{"formula": "InSn2Se4", "sg": "I-42d", "xc": "r²SCAN+rVV10", "field gradient Vzz (In) [×10²¹ V/m²]": 13.6, "field gradient's asymmetry (In)": 0.00, "quadrupole coupling size (In) [MHz]": 254, "highest NQR line (In) [MHz]": 42.3, "field gradient Vzz (Sn) [×10²¹ V/m²]": 2.10, "field gradient's asymmetry (Sn)": 0.95}
{"formula": "As1 Ba1 Cd2 P1", "sg": "P3m1, #156", "xc": "r²SCAN+rVV10", "energy above hull [meV/atom]": 3, "cohesive energy [eV/atom]": 3.07, "density [g/cm³]": 5.91}
{"formula": "Ba2 Bi4 Rh3", "sg": "Fmmm, #69", "xc": "r²SCAN+rVV10", "states at the Fermi level per eV per atom of its element (Ba 5d)": 0.25, "states at the Fermi level per eV per atom of its element (Rh 4d)": 0.67, "states at the Fermi level per eV per atom of its element (Bi 6s)": 0.017, "states at the Fermi level per eV per atom of its element (Bi 6p)": 0.40}
{"formula": "Nb4 V1 W5", "sg": "P4/mmm, #123", "xc": "DFT-r2SCAN", "permittivity at 633 nm (ε1)": -3.7, "permittivity at 633 nm (ε2)": 21}
{"formula": "Ba3 Ge4 Mn2 O14", "sg": "C2, #5", "xc": "r²SCAN+U", "mean Bader basin volume (Ba) [Å³]": 24.0, "mean Bader basin volume (Mn) [Å³]": 8.3, "mean Bader basin volume (Ge) [Å³]": 8.0, "mean Bader basin volume (O) [Å³]": 15.2}
{"formula": "Cl1 O4 S1 Tl1 Zn1", "sg": "P21/c, #14", "xc": "DFT-r2SCAN", "field gradient Vzz (S) [×10²¹ V/m²]": -2.58, "field gradient's asymmetry (S)": 0.58, "quadrupole coupling size (S) [MHz]": 4.32, "highest NQR line (S) [MHz]": 2.28, "field gradient Vzz (Cl) [×10²¹ V/m²]": 11.4, "field gradient's asymmetry (Cl)": 0.03}
{"formula": "S3 Sm1 Tm1", "sg": "Pnma, #62", "xc": "DFT-r2SCAN", "mean electron effective mass [m_e]": 0.39}
{"formula": "Pd3Se2", "sg": "C2/c", "xc": "DFT-r2SCAN", "width of hyperbolic range [eV]": 0.00, "mean interband ε2 from 800 to 2500 nm": 37}
{"formula": "Ba5 Bi2 Ge1", "sg": "Pnma, #62", "xc": "r²SCAN+rVV10 shifted to the HSE06 gap", "refractive index at long wavelengths": 3.64, "electronic permittivity": 13.2, "refractive index at 589 nm": 3.35, "birefringence at long wavelengths": 0.183, "birefringence at 589 nm": 0.689, "onset of direct absorption at 1 per μm [eV]": 0.87}
{"formula": "Pt2SnGe2", "sg": "C2/m", "xc": "DFT-r2SCAN", "field gradient Vzz (Sn) [×10²¹ V/m²]": -23.7, "field gradient's asymmetry (Sn)": 0.78, "field gradient Vzz (Ge) [×10²¹ V/m²]": -3.13, "field gradient's asymmetry (Ge)": 0.46, "quadrupole coupling size (Ge) [MHz]": 14.8, "highest NQR line (Ge) [MHz]": 2.43}
{"formula": "Bi2 Cs1 Rb5", "sg": "P3m1, #156", "xc": "r²SCAN+rVV10 shifted to the HSE06 gap", "theoretical onset above band gap [eV]": 0.27, "onset of direct absorption at 10 per μm [eV]": 1.64, "direct absorption at 589 nm [per μm]": 24, "efficiency of an ideal solar cell 0.5 μm thick by direct absorption [%]": 4.8}
{"formula": "NiMnCr2O6", "sg": "R3", "xc": "r²SCAN+U", "bulk over shear modulus": 1.89, "longitudinal sound speed [km/s]": 8.40, "transverse sound speed [km/s]": 4.68, "mean sound speed [km/s]": 5.22, "Debye temperature [K]": 730, "minimum lattice thermal conductivity [W/(m K)]": 2.2}